{"formula": "underdense amorphous InGaZnO4 of density 5.53 g/cm³", "case": "In atom (bonded to 6 O at 2.05 to 2.32 Å), defect-free, quenched sample 3", "xc": "r2SCAN with semicore states", "remark": "such values missed their lab check, which had only other elements; a learned potential made the glass", "quadrupole coupling C_Q of ¹¹⁵In [MHz]": 245}
{"formula": "amorphous In-Ga-Zn oxide (In:Ga:Zn = 2:2:1)", "case": "In atom (bonded to 5 O; 2.73 Å from the defect) at interstitial H (charge +1; as a hydroxyl; nearest metals Zn at 2.5 Å, Zn at 2.6 Å, Ga at 2.7 Å, In at 2.7 Å and In at 2.9 Å)", "xc": "LAK on r2SCAN geometries", "remark": "such values missed their lab check, which had only other elements; a learned potential made the glass", "quadrupole coupling C_Q of ¹¹⁵In [MHz]": 216}
{"formula": "In-Ga-Zn oxide (amorphous, 4:2:3 metal atomic ratio)", "case": "In atom (bonded to 5 O; to 6 O without the defect; 3.95 Å from the defect) at interstitial H (charge -1; as H on metal; nearest metals Zn at 1.6 Å, Zn at 2.0 Å, Ga at 2.5 Å, In at 3.2 Å and In at 3.2 Å)", "xc": "r2SCAN meta-GGA", "remark": "such values missed their lab check, which had only other elements; a learned potential made the glass; usually not the lowest form at this charge", "quadrupole coupling C_Q of ¹¹⁵In [MHz]": -214, "field-gradient asymmetry η": 0.28}
{"formula": "amorphous indium-gallium oxide (3:1 In:Ga)", "case": "In atom (bonded to 6 O at 2.09 to 2.55 Å), defect-free, quenched sample 1", "xc": "r2SCAN with semicore states", "remark": "such values missed their lab check, which had only other elements; a learned potential made the glass", "quadrupole coupling C_Q of ¹¹⁵In [MHz]": 352}
{"formula": "In-Ga-Zn oxide (amorphous, 10:1:1 metal atomic ratio)", "case": "In atom (bonded to 6 O at 2.10 to 2.59 Å), defect-free, quenched sample 2", "xc": "LAK on r2SCAN geometries", "remark": "such values missed their lab check, which had only other elements; a learned potential made the glass", "quadrupole coupling C_Q of ¹¹⁵In [MHz]": -243}
{"formula": "In-Ga-Zn oxide (amorphous, 1:1:2 metal atomic ratio)", "case": "In atom (bonded to 5 O at 2.09 to 2.21 Å), defect-free, quenched sample 6", "xc": "LAK on r2SCAN geometries", "remark": "such values missed their lab check, which had only other elements; a learned potential made the glass", "quadrupole coupling C_Q of ¹¹⁵In [MHz]": 212}
{"formula": "amorphous In-Ga-Zn oxide (In:Ga:Zn = 2:3:1)", "case": "In atom (bonded to 6 O at 2.07 to 2.53 Å), defect-free, quenched sample 1", "xc": "HSE06 on r2SCAN geometries", "remark": "such values missed their lab check, which had only other elements; a learned potential made the glass", "quadrupole coupling C_Q of ¹¹⁵In [MHz]": -193}
{"formula": "In-Ga-Zn oxide (amorphous, 4:1:1 metal atomic ratio)", "case": "In atom (bonded to 5 O; 3.16 Å from the defect) at interstitial H (charge -1; as a hydroxyl; nearest metals Ga at 2.5 Å, Zn at 2.7 Å, In at 2.7 Å, Zn at 3.1 Å and In at 3.2 Å)", "xc": "HSE06 on r2SCAN geometries", "remark": "such values missed their lab check, which had only other elements; a learned potential made the glass; it may ionize in a larger cell; metals trap two of the electrons, and in HSE06 such forms are almost never as stable as charge +1", "quadrupole coupling C_Q of ¹¹⁵In [MHz]": 91}
{"formula": "In-Ga-Zn oxide (amorphous, 3:2:1 metal atomic ratio)", "case": "In atom (bonded to 5 O; to 6 O without the defect; 3.33 Å from the defect) at interstitial H (charge -1; as a hydroxyl; nearest metals Zn at 2.5 Å, Ga at 2.5 Å, In at 2.7 Å, In at 2.8 Å and Ga at 3.0 Å)", "xc": "LAK on r2SCAN geometries", "remark": "such values missed their lab check, which had only other elements; a learned potential made the glass; metals trap two of the electrons, and in HSE06 such forms are almost never as stable as charge +1", "quadrupole coupling C_Q of ¹¹⁵In [MHz]": 331}
{"formula": "amorphous In-Ga-Zn oxide (In:Ga:Zn = 3:1:2)", "case": "In atom (bonded to 6 O; 3.84 Å from the defect) at an O vacancy (charge +2; the missing O was bonded to 1 In, 1 Ga and 2 Zn; nearest metals Ga at 1.9 Å, In at 2.4 Å, Zn at 2.4 Å, Zn at 2.9 Å and Zn at 3.0 Å)", "xc": "LAK on r2SCAN geometries", "remark": "such values missed their lab check, which had only other elements; a learned potential made the glass; includes a lasting rearrangement of the glass", "quadrupole coupling C_Q of ¹¹⁵In [MHz]": -354}
{"formula": "amorphous In-Zn oxide (In:Zn = 1:1)", "case": "In atom (bonded to 5 O at 2.02 to 2.30 Å) (the lower in coupling of 2 such), defect-free, quenched sample 1", "xc": "r2SCAN with semicore states", "remark": "such values missed their lab check, which had only other elements; a learned potential made the glass; the sign means little, as η is near 1", "quadrupole coupling C_Q of ¹¹⁵In [MHz]": 332}
{"formula": "In-Ga-Zn oxide (amorphous, 2:1:2 metal atomic ratio)", "case": "In atom (bonded to 6 O; 3.51 Å from the defect) at an O vacancy holding two H (charge 0; as two H on metals; the missing O was bonded to 1 In, 1 Ga and 2 Zn; nearest metals Zn at 2.0 Å, Zn at 2.0 Å, Ga at 2.5 Å, In at 2.8 Å and Zn at 3.1 Å)", "xc": "LAK on r2SCAN geometries", "remark": "such values missed their lab check, which had only other elements; a learned potential made the glass; includes a lasting rearrangement of the glass", "quadrupole coupling C_Q of ¹¹⁵In [MHz]": 191}
{"formula": "In-Ga-Zn oxide (amorphous, 1:4:1 metal atomic ratio)", "case": "In atom (bonded to 5 O; to 6 O without the defect; 2.82 Å from the defect) at an O vacancy (charge +2; the missing O was bonded to 1 In and 2 Ga; nearest metals Ga at 1.7 Å, Ga at 2.1 Å, In at 2.8 Å, Zn at 3.0 Å and Ga at 3.4 Å)", "xc": "HSE06 on r2SCAN geometries", "remark": "such values missed their lab check, which had only other elements; a learned potential made the glass", "quadrupole coupling C_Q of ¹¹⁵In [MHz]": -277}
{"formula": "amorphous indium-zinc oxide (1:3 In:Zn)", "case": "In atom (bonded to 6 O; 3.34 Å from the defect) at an O vacancy holding one H (charge -1; as H on metal; the missing O was bonded to 3 In and 1 Zn; nearest metals In at 1.7 Å, Zn at 2.0 Å, Zn at 2.2 Å, Zn at 2.7 Å and Zn at 3.0 Å)", "xc": "LAK on r2SCAN geometries", "remark": "such values missed their lab check, which had only other elements; a learned potential made the glass; it may ionize in a larger cell; metals trap two of the electrons, and in HSE06 such forms are almost never as stable as charge +1", "quadrupole coupling C_Q of ¹¹⁵In [MHz]": 142}
{"formula": "amorphous In-Zn oxide (In:Zn = 2:1)", "case": "In atom (bonded to 6 O at 2.12 to 2.24 Å), defect-free, quenched sample 1", "xc": "HSE06 on r2SCAN geometries", "remark": "such values missed their lab check, which had only other elements; a learned potential made the glass", "quadrupole coupling C_Q of ¹¹⁵In [MHz]": -116}
{"formula": "a-In2O3", "case": "In atom (with a share of the trapped electrons; neighbours O at 2.10, 2.18, 2.19 and 2.25 Å; nearest metal In at 2.83 Å; 3.87 Å from the defect) at interstitial H (charge -1; as a hydroxyl; nearest metals In at 2.6 Å, In at 2.7 Å, In at 2.8 Å, In at 2.8 Å and In at 3.1 Å)", "xc": "LAK on r2SCAN geometries", "remark": "such values missed their lab check, which had only other elements; a learned potential made the glass; it may ionize in a larger cell; metals trap two of the electrons, and in HSE06 such forms are almost never as stable as charge +1; includes a lasting rearrangement of the glass", "quadrupole coupling C_Q of ¹¹⁵In [MHz]": -209, "field-gradient asymmetry η": 0.72}
{"formula": "In-Ga-Zn oxide (amorphous, 5:1:3 metal atomic ratio)", "case": "In atom (bonded to 6 O at 2.11 to 2.40 Å) (the higher in coupling of 2 such), defect-free, quenched sample 1", "xc": "LAK on r2SCAN geometries", "remark": "such values missed their lab check, which had only other elements; a learned potential made the glass", "quadrupole coupling C_Q of ¹¹⁵In [MHz]": 100}
{"formula": "In-Ga-Zn oxide (amorphous, 5:1:6 metal atomic ratio)", "case": "In atom (bonded to 5 O; to 6 O without the defect; 3.51 Å from the defect) at an O vacancy holding two H (charge 0; as two H on metals; the missing O was bonded to 1 In, 1 Ga and 1 Zn; nearest metals Zn at 1.9 Å, Ga at 1.9 Å, In at 2.3 Å, Zn at 3.4 Å and Zn at 3.5 Å)", "xc": "LAK on r2SCAN geometries", "remark": "such values missed their lab check, which had only other elements; a learned potential made the glass; the sign means little, as η is near 1", "quadrupole coupling C_Q of ¹¹⁵In [MHz]": 203}
{"formula": "amorphous In-Ga oxide (In:Ga = 2:1)", "case": "In atom (bonded to 6 O at 2.06 to 2.57 Å), defect-free, quenched sample 1", "xc": "HSE06 on r2SCAN geometries", "remark": "such values missed their lab check, which had only other elements; a learned potential made the glass", "quadrupole coupling C_Q of ¹¹⁵In [MHz]": 239}
{"formula": "amorphous indium-zinc oxide (5:1 In:Zn)", "case": "In atom (bonded to 6 O; to 5 O without the defect; 3.80 Å from the defect) at an O vacancy holding two H (charge 0; as two H on metals; the missing O was bonded to 3 In; nearest metals In at 2.0 Å, In at 2.1 Å, In at 2.3 Å, In at 2.8 Å and In at 3.3 Å)", "xc": "HSE06 on r2SCAN geometries", "remark": "such values missed their lab check, which had only other elements; a learned potential made the glass", "quadrupole coupling C_Q of ¹¹⁵In [MHz]": 267}
{"formula": "amorphous indium-zinc oxide (1:2 In:Zn)", "case": "In atom (with a share of the trapped electrons; neighbours O at 2.10, 2.15, 2.25 and 2.30 Å; nearest metal In at 2.84 Å; 1.83 Å from the defect) at an O vacancy (charge 0; the missing O was bonded to 4 In; nearest metals In at 1.7 Å, In at 1.8 Å, In at 2.5 Å, Zn at 2.9 Å and In at 2.9 Å)", "xc": "r2SCAN meta-GGA", "remark": "such values missed their lab check, which had only other elements; a learned potential made the glass; includes a lasting rearrangement of the glass", "quadrupole coupling C_Q of ¹¹⁵In [MHz]": 290, "field-gradient asymmetry η": 0.18}
{"formula": "In-Ga-Zn oxide (amorphous, 1:2:1 metal atomic ratio)", "case": "In atom (bonded to 6 O; 3.45 Å from the defect) at an O vacancy holding two H (charge 0; as two H on metals; the missing O was bonded to 3 In; nearest metals In at 2.1 Å, In at 2.1 Å, In at 2.1 Å, Ga at 3.2 Å and Zn at 3.7 Å)", "xc": "LAK on r2SCAN geometries", "remark": "such values missed their lab check, which had only other elements; a learned potential made the glass", "quadrupole coupling C_Q of ¹¹⁵In [MHz]": 158}
{"formula": "In-Ga-Zn oxide (amorphous, 1:3:2 metal atomic ratio)", "case": "In atom (bonded to 6 O; to 5 O without the defect; 2.77 Å from the defect) at interstitial H (charge +1; as a hydroxyl; nearest metals Ga at 2.5 Å, Zn at 2.7 Å, In at 2.8 Å, Ga at 3.4 Å and Ga at 3.4 Å)", "xc": "HSE06 on r2SCAN geometries", "remark": "such values missed their lab check, which had only other elements; a learned potential made the glass", "quadrupole coupling C_Q of ¹¹⁵In [MHz]": 326}
{"formula": "In-Ga-Zn oxide (amorphous, 3:1:1 metal atomic ratio)", "case": "In atom (bonded to 6 O at 2.12 to 2.27 Å), defect-free, quenched sample 2", "xc": "LAK on r2SCAN geometries", "remark": "such values missed their lab check, which had only other elements; a learned potential made the glass", "quadrupole coupling C_Q of ¹¹⁵In [MHz]": -127}